Computed values

(100) In₂AsSb surface (P4/nmm, #129), film thickness 5.7 Å | HSE (remark: doubtful: it includes the strain energy of another functional's geometry) | surface energy: 0.2 J m⁻²
L12 TaRh3 (Pm-3m), Ru substituting for Ta, 1 in 8 | HSE | ΔE_sub: 4.4 eV
CuH6N2Br (C2/c), As substituting for N, 1 in 12 | rVV10 | lattice parameter a: 7.021 Å | lattice parameter b: 12.72 Å | lattice constant c: 5.728 Å | ⟨d⟩ from the doped site to its 3 NNs: 1.525 Å | change in average atomic volume: 3.330 %
PtCu3 (I4/mmm), (100) surface, 7.4 Å film | HSE (remark: doubtful) | work function φ: 4.7 eV
(10-10) CuMgSb surface (P6₃mc, #186), film thickness 3.7 Å | r²SCAN | surface energy: 0.8 J m⁻²
ytterbium dirhodium disilicide (YbRh₂Si₂) (I4/mmm, #139), neutral rhodium vacancy defect (Vac_{Rh}), cell size N_atoms = 25 | MS2 (remark: doubtful) | DOS near EF (about ±0.4 eV): 0.386 states/eV per atom
Hf₄S₄Se₃Te (P3m1, #156), substitutional oxygen impurity at the sulfur site (O_{S}) (site 1 of 4), on 1 of 12 sublattice sites | r²SCAN+D3(BJ) | DOS near EF (about ±0.4 eV): 0.149 states/eV per atom
(110) SnMn₂Sr₂O₈ surface (C2/m, #12), film thickness 10.4 Å | r²SCAN | net spin moment: 0.5 μB/atom
SnBa₅Ge₂ (Fmmm, #69), substitutional calcium impurity at the barium site (Ca_{Ba}) (14-fold site), on 1 of 20 sublattice sites | r²SCAN+D3(BJ)-ATM | ΔE_sub: 0.0 eV
HfYSb, (100) thin film, ca. 8 Å thick, in the ordered crystal's own setting, outermost Y sites occupied by Gd | HSE | work function φ: 3.3 eV
Zr2NiS4 (Cm), (010) surface, 7.3 Å film | r²SCAN+rVV10 | ionization potential: 4.8 eV
manganese disulphide (MnS₂) (P6₃mc, #186), isolated sheet, layer count 1 | r²SCAN+rVV10 | largest atomic spin magnetic moment: 3.151 Bohr magnetons
(001) CuPd₃Fe surface (Cmcm, #63), film thickness 7.7 Å | DFT-LDA | net spin moment: 0.8 μB/atom
Mo₃W₂S₆Se₄ (Cm, #8) | EV93 | hole effective mass (harmonic mean over directions): 0.829 m_0
Sn₂Ru₂LaCa (P4mm, #99), substitutional gallium impurity at the tin site (Ga_{Sn}) (site 2 of 2), on 1 of 8 sublattice sites | r²SCAN | DOS near EF (about ±0.4 eV): 0.500 states/eV per atom
Zn₄Pt₂La₃ (C2/m, #12) | GGA-PBEsol | DOS near EF (about ±0.4 eV): 0.695 states/eV per atom
tristrontium dibismuthide (Sr₃Bi₂) (R-3, #148), substitutional antimony impurity at the bismuth site (Sb_{Bi}), on 1 of 12 sublattice sites | HSE | calculated highest occupied to lowest unoccupied eigenvalue gap: 0.058 eV
(11-20) GaV₂C surface (R3m, #160), film thickness 5.8 Å | GGA-PBEsol | surface energy: 2.9 J m⁻²
Ag₂Pd₉Nb (P4/mmm, #123), neutral palladium on the silver site (Pd_{Ag}), 24-site supercell, all Δμ = 0 relative to the elemental phases | rev-vdW-DF2 (remark: doubtful: it includes the strain energy of another functional's geometry) | defect formation enthalpy ΔHf: 0.0 eV
InGa3Al3As7 (R3m), neutral As-on-Al antisite (site 3 of 3), 42-atom cell | r²SCAN | mean outward displacement of first-shell atoms from the defect site: 0.139 Å | maximum atomic displacement in the host lattice: 0.140 Å
Al₂InN₂P (Cm, #8), neutral phosphorus vacancy defect (Vac_{P}) (next to 4 Al), cell size N_atoms = 36 | HSE | calculated widest band gap in the vicinity of the Fermi level: 0.814 eV | calculated highest occupied to lowest unoccupied eigenvalue gap: 0.417 eV | M_tot per cell: 1 Bohr magnetons | largest atomic spin magnetic moment: 0.102 Bohr magnetons
sodium aluminum iodide (NaAlI₄) (I-4, #82), (100)-oriented surface, film thickness 14.3 Å | HISS+SOC | calculated direct band gap: 5.118 eV
Ag₃AuCu (C2/c, #15) | MACE-MPA-0 (machine-learned potential) (remark: doubtful: the cell and its end members may not have kept one structure) | mixing enthalpy with respect to Immm Au₂Ag₃ and Immm Cu₂Ag₃: -1.528 meV atom⁻¹
Mg2Ge2PAs3 (C2), Si substituting for Ge, 1 in 8 | HSE | calculated widest band gap in the vicinity of the Fermi level: 1.881 eV | calculated highest occupied to lowest unoccupied eigenvalue gap: 1.881 eV
BiMg₁₅ (P-6m2, #187) | r²SCAN | DOS near EF (about ±0.4 eV): 0.404 states/eV per atom
CuRu₄Nb₃ (I4/mmm, #139) | HSE (remark: doubtful: it includes the strain energy of another functional's geometry) | ΔEf: -0.4 eV/atom
SrCaN4 (C2) | HSE | ΔEf: -0.3 eV/atom
(110) Al₂IrRu₃Ta₂ surface (P4mm, #99), film thickness 8.7 Å | r²SCAN | average distance from each atom to its closest neighbor: 2.596 Å | extent of the slab's atomic coordinates along the surface normal: 6.804 Å | shortest interatomic distance d_min: 2.506 Å
hafnium(IV) oxide (HfO₂) (Pbcn, #60) | TASK | calculated band gap: 6.2 eV; vs lab value: HfO2 (phase not stated): band gap 6.0 eV (gate dielectric)
CaLaCuGa (F-43m), (110) surface, 10.2 Å film | PET-MAD-S 1.6 (machine-learned potential) | surface energy: 0.7 J m⁻²
TaNi14Ga (P4/mmm), neutral Ni vacancy (site 2 of 5), 32-atom cell | r²SCAN | DOS near EF (about ±0.4 eV): 0.902 states/eV per atom | spin polarization around the Fermi energy: -63.70 % | M_tot per cell: 12.98 Bohr magnetons | largest atomic spin magnetic moment: 0.979 Bohr magnetons
Sr8Ag (I4/mmm) | r²SCAN+D4 | DOS near EF (about ±0.2 eV): 1.031 states/eV per atom